Crystal & Theory & Remark & Reaction energy with each species adsorbed separately [eV] \\
\hline
C₂H₄* → 2 CH₂* on Ru(101̄5) & RPBE//rev-vdW-DF2 & not checked against measurements & 0.36 \\
the reaction Mo((CH3)3CN)2(N(CH3)2)2* + O* → Mo((CH3)3CN)2(CH3NCH2)(N(CH3)2)* + OH* on Mo(111) & r2SCAN+rVV10//rev-vdW-DF2 & this method puts whole depositions too far uphill & -0.26 \\